formula; system; theory; remark; result
Nb-substituted SnO2 (P42/mnm, 2.08% of the Sn sublattice, dopant concentration 5.7×10²⁰ cm⁻³); periodically doped with neutral impurities, r2SCAN cell parameters from before doping, excluding SOC; r²SCAN; "the same calculation in HSE06 missed its lab check; dopant states pin the Fermi level, so the carrier count is an estimate"; "E_F − E_V 2.665 eV; upward shift of the absorption onset energy 0.997 eV; electron conductivity effective mass 0.345 mₑ; bare free-carrier plasmon energy 1.42 eV"
4H polytype of SiC (P6₃mc) with arsenic substituted for 6.25% of its silicon atoms (3.0×10²¹ dopants per cm³); uncharged dopants in a regular array, each on a quasi-cubic site next to 4 carbon atoms, r2SCAN lattice as before doping, 3m symmetry at the dopant, SOC ignored; TASK on r2SCAN geometries; "the same calculation in HSE06 missed its lab check; another form is close in energy, and other methods may prefer it; the band is ill-defined at some k-points; the Fermi level is uncertain"; E_F − E_V 3.287 eV
Sn-substituted InGaZnO4 (R3m, 11.1% of the In sublattice, 1.4×10²¹ cm⁻³); crystalline, separate Ga and Zn layers, periodic dopants (q = 0), undoped r2SCAN cell, w/o SOC; r²SCAN; the same calculation in HSE06 missed its lab check; "E_F − E_V 2.940 eV; upward shift of the absorption onset energy 1.204 eV; electron conductivity effective mass 0.471 mₑ; bare free-carrier plasmon energy 2.00 eV"
germanium-doped P6₃mc GaN with 1.39% substitution on the gallium sublattice (6.1×10²⁰ dopant atoms/cm³); periodically doped with neutral impurities, r2SCAN cell parameters from before doping, excluding SOC; r²SCAN; the same calculation in HSE06 missed its lab check; "E_F − E_V 3.259 eV; upward shift of the absorption onset energy 1.053 eV; electron conductivity effective mass 0.371 mₑ; bare free-carrier plasmon energy 1.51 eV"
F-substituted SnO2 (P42/mnm, 1.56% of the O sublattice, dopant concentration 8.6×10²⁰ cm⁻³); periodically doped with neutral impurities, r2SCAN cell parameters from before doping, excluding SOC; r²SCAN; the same calculation in HSE06 missed its lab check; "E_F − E_V 2.841 eV; upward shift of the absorption onset energy 1.218 eV; electron conductivity effective mass 0.379 mₑ; bare free-carrier plasmon energy 1.77 eV"
Fd-3m Ge_(1−x)P_x with x = 0.463% (2.0×10²⁰ substitutional P atoms per cm³); periodic arrangement of neutral dopant atoms, undoped bulk r2SCAN cell dimensions, without spin-orbit coupling, E_CBM evaluated at L; TASK on r2SCAN geometries; "the same calculation in HSE06 missed its lab check; the sampled k-points may miss some valleys"; "E_F − E_V 0.956 eV; upward shift of the absorption onset energy 0.271 eV; electron conductivity effective mass 0.143 mₑ; bare free-carrier plasmon energy 1.40 eV"
GaN (P63mc) with Sn on 1.39% of the Ga sites (6.1×10²⁰ cm⁻³); periodic array of neutral dopants, at the undoped r2SCAN lattice, no spin-orbit coupling; LAK on r2SCAN geometries; the same calculation in HSE06 missed its lab check; "E_F − E_V 3.511 eV; upward shift of the absorption onset energy 0.932 eV; electron conductivity effective mass 0.393 mₑ; bare free-carrier plasmon energy 1.46 eV"
3C-SiC (F-43m) with As on 1.56% of the Si sites (7.6×10²⁰ cm⁻³); periodic array of neutral dopants, at the undoped r2SCAN lattice, no spin-orbit coupling; HSE06 on r2SCAN geometries; this method missed its lab check; "E_F − E_V 2.618 eV; electron conductivity effective mass 0.334 mₑ; bare free-carrier plasmon energy 1.77 eV"
SiGe (F-43m) with P on 3.7% of the Ge sites (8.7×10²⁰ cm⁻³); ordered alloy, periodic array of neutral dopants, at the undoped r2SCAN lattice, no spin-orbit coupling; TASK on r2SCAN geometries; "the same calculation in HSE06 missed its lab check; the Fermi level is uncertain"; E_F − E_V 1.320 eV
SiGe (F-43m) with Sb on 3.12% of the Ge sites (7.3×10²⁰ cm⁻³); ordered alloy, periodic array of neutral dopants, at the undoped r2SCAN lattice, no spin-orbit coupling; TASK on r2SCAN geometries; the same calculation in HSE06 missed its lab check; "E_F − E_V 1.304 eV; electron conductivity effective mass 0.351 mₑ; bare free-carrier plasmon energy 1.70 eV"
heavily bromine-doped β-Ga2O3 (C2/m) with dopants occupying 2.78% of the oxygen sites (1.6×10²¹ atoms/cm³); periodic array of neutral dopants, site beside 3 Ga (1 of them tetrahedral), at the undoped r2SCAN lattice, no spin-orbit coupling; r²SCAN; "the same calculation in HSE06 missed its lab check; forms that distort the whole host were lower"; "E_F − E_V 4.227 eV; upward shift of the absorption onset energy 1.275 eV; electron conductivity effective mass 0.487 mₑ; bare free-carrier plasmon energy 2.12 eV"
GaN (P63mc) with S on 2.08% of the N sites (9.2×10²⁰ cm⁻³); periodic array of neutral dopants, at the undoped r2SCAN lattice, no spin-orbit coupling; LAK on r2SCAN geometries; the same calculation in HSE06 missed its lab check; "E_F − E_V 3.843 eV; upward shift of the absorption onset energy 1.299 eV; electron conductivity effective mass 0.423 mₑ; bare free-carrier plasmon energy 1.73 eV"